Calculated properties

GGA-PBEsol gives Sr2V2O7 in C2/m, No. 12 a direction-averaged hole mass mh (harmonic mean) of 2.818 mₑ, a Voigt–Reuss–Hill shear modulus of 23.64 GPa, a polycrystalline Young's modulus (Hill) of 63.16 GPa, a Poisson's ratio νH in the Hill approximation of 0.336, a longitudinal wave velocity of the polycrystalline aggregate of 5.144 km s⁻¹ and an aggregate shear-wave velocity VS of 2.555 km s⁻¹.
PBEsol+D3 predicts that elpasolite Cs2NaLuBr6 in Fm-3m has a calculated minimum direct band gap of 4.182 eV.
LDA gives RbCaCO3F in P-6m2, No. 187 (lattice parameters set to RbSrCO3F values) a static dielectric constant of 11.
r²SCAN predicts that Be2SnSiP4 in I-4, No. 82 ((001) biaxial strain, ε = +3%) has a strain perpendicular to the (001) plane of -2.303 %.
SevenNet-0 (machine-learned potential) gives Zr2CuH2 in I4/mmm a lowest optical-branch frequency at the BZ center (negative for an imaginary mode) of 94.25 cm-1.
PET-OMat-S (machine-learned potential) predicts that Y2Sc2AlN5 in R3m, No. 160 (remark: without LO-TO splitting) has a highest Γ-point phonon frequency of 628 cm-1.
vdW-DF3-opt1 gives InN in F-43m, No. 216 ((110) biaxial strain, ε = -3%) an energy relative to the unstrained structure of 21.23 meV atom⁻¹ and a mean in-plane stress σ∥ (positive = tensile) of -7.047 GPa.
r²SCAN+D3(BJ)-ATM predicts that Ag2ScGaSe2Te2 in C2, No. 5 has a calculated electronic band gap of 1.3 eV.
GGA-PBEsol predicts that La2PtAu in P4/mmm, No. 123 has an average volume per atom of 25 Å^3/atom.
WC predicts that BaCaZnAs2 in Cmc21, No. 36 has an average electron effective mass of 0.28 mₑ.
GGA-PBEsol gives Mg2CdZnTe4 in I-4, No. 82 a stiffness matrix element C13 of 34.57 GPa, a stiffness matrix element C33 of 52.19 GPa, a stiffness matrix element C44 of 19.92 GPa, a Poisson's ratio νH in the Hill approximation of 0.341, a longitudinal wave velocity of the polycrystalline aggregate of 3.538 km s⁻¹ and an aggregate shear-wave velocity VS of 1.737 km s⁻¹.
HSE gives BaCaMg in I4mm, No. 107 ((110) in-plane biaxial strain of +2%, no out-of-plane cell relaxation) an average DOS within approximately ±0.2 eV of the Fermi level of 1.018 states/eV per atom, a Fermi velocity averaged over the Fermi surface of 3.152 10⁵ m/s, an energy relative to the unstrained structure of 3.953 meV atom⁻¹ and a mean in-plane stress σ∥ (positive = tensile) of 0.711 GPa.
BEEF-vdW predicts that KB3S5 in P1, No. 1 (-2.4% uniaxial strain parallel to [010]) has an energy relative to the unstrained structure of 5.079 meV atom⁻¹ and a uniaxial tensile stress (negative in compression) of -3.139 GPa.
SevenNet-0 (machine-learned potential) predicts that Zr2CO in R-3m, No. 166 (-0.5% uniaxial strain parallel to [0001]) has an average volume per atom of 13 Å^3/atom.
evGW0@r²SCAN gives Be2AsN3 in Cmc21, No. 36 a calculated electronic band gap of 5.5 eV.
HSEsol gives Al3B2P3As2 in R3m (+1.5% biaxial strain in the (0001) plane) a calculated minimum direct band gap of 1.285 eV, an energy relative to the unstrained structure of 5.117 meV atom⁻¹ and a mean in-plane stress σ∥ (positive = tensile) of 3.064 GPa.